According to r2SCAN meta-GGA, amorphous Co63Nb20Ta10Fe7 (remark: a learned potential made the glass; some cells are partly ordered; this method failed its lab check) has a κL(300 K) of 0.70 W m-1 K-1.
According to r2SCAN meta-GGA, amorphous Co73Ta12Si9P6 (remark: a learned potential made the glass; some cells are partly ordered; this method failed its lab check) has a κL(300 K) of 0.71 W m-1 K-1.
According to r2SCAN meta-GGA, amorphous Fe64B22Si14 (remark: a learned potential made the glass; this method failed its lab check) has a κL(300 K) of 0.84 W m-1 K-1.
At the r2SCAN meta-GGA level, Co89Zr11 metallic glass (remark: a learned potential made the glass; some cells are partly ordered; this method failed its lab check) shows a κL(300 K) of 0.92 W m-1 K-1.
According to r2SCAN meta-GGA, amorphous Co74Mo13Sc13 (remark: a learned potential made the glass; this method failed its lab check) has a κL(300 K) of 0.83 W m-1 K-1.
According to r2SCAN meta-GGA, B24Fe76 metallic glass (remark: a learned potential made the glass; this method failed its lab check) has a κL(300 K) of 0.88 W m-1 K-1.
At the r2SCAN meta-GGA level, amorphous Co68Y19Al7B6 (remark: a learned potential made the glass; this method failed its lab check) shows a κL(300 K) of 0.63 W m-1 K-1.
At the r2SCAN meta-GGA level, B5Fe63P18Si14 metallic glass (remark: a learned potential made the glass; this method failed its lab check) shows a κL(300 K) of 0.80 W m-1 K-1.
According to r2SCAN meta-GGA, Fe0.6Co0.2P0.2 metallic glass (remark: a learned potential made the glass; some cells are partly ordered; this method failed its lab check) has a κL(300 K) of 0.88 W m-1 K-1.
According to r2SCAN meta-GGA, B32Fe68 metallic glass (remark: a learned potential made the glass; this method failed its lab check) has a κL(300 K) of 0.89 W m-1 K-1.
According to r2SCAN meta-GGA, Fe83Mo5P12 metallic glass (remark: a learned potential made the glass; this method failed its lab check) has a κL(300 K) of 0.93 W m-1 K-1.
At the r2SCAN meta-GGA level, B18Co82 metallic glass (remark: a learned potential made the glass; this method failed its lab check) shows a κL(300 K) of 0.93 W m-1 K-1.